Formula; System; Theory; Remark; ¹⁷O QCC (C_Q) [MHz]; Electric field gradient asymmetry parameter
amorphous In-Ga-Zn oxide (In:Ga:Zn = 2:1:1); "O atom (neighbours Ga at 1.83 Å (which has 4 O), Zn at 2.04 Å (4 O), In at 2.13 Å (5 O), Zn at 2.32 Å (4 O); 2.01 Å from the defect) at an O vacancy (charge +2; the missing O was bonded to 1 In, 1 Ga and 2 Zn; nearest metals Zn at 1.9 Å, In at 2.4 Å, Zn at 2.8 Å, Ga at 2.8 Å and Ga at 3.6 Å)"; HSE06 on r²SCAN geometries; "such values missed their lab check; a learned potential made the glass; includes a lasting rearrangement of the glass; the sign means little, as η is near 1"; -2.70; 0.95
amorphous In-Zn oxide (In:Zn = 1:2); "O atom (bonded to 1 In and 2 Zn; 2.59 Å from the defect) at interstitial H (charge -1; as H on metal; nearest metals Zn at 1.7 Å, Zn at 1.8 Å, In at 2.1 Å, Zn at 3.1 Å and Zn at 3.7 Å)"; DFT-r2SCAN; "such values missed their lab check; a learned potential made the glass; usually not the lowest form at this charge; the sign means little, as η is near 1"; -4.54; 0.94